Calculated properties

Mg3Cd2S2Te3 (Cm)
functional: MGGAC
CBM effective mass: 0.26 m₀

hexagonal MnAl2Ga (P63/mmc, no. 194), 90° spin-spiral state
functional: DFT (PBEsol)
calculated VBM–CBM gap: 0.0 eV

orthorhombic ordered In0.5Ga0.5Bi (Pmm2, no. 25)
functional: MACE-MPA-0 (machine-learned potential)
ΔE vs. I-42d order: 3.155 meV/atom

thortveitite-type zinc diphosphate
functional: HSE06 hybrid DFT
remark: doubtful: it includes the strain energy of another functional's geometry
heat of formation: -2.2 eV/atom
experiment: Zn2P2O7 (C2/c): formation enthalpy = -600 kcal/mol, or -2.365 eV/atom (single crystal, 298.15 K)